When Zr$_{2}$VC (space group P6$_{3}$/mmc) is calculated with DFT-PBEsol, the formation energy is -0.20 eV/atom.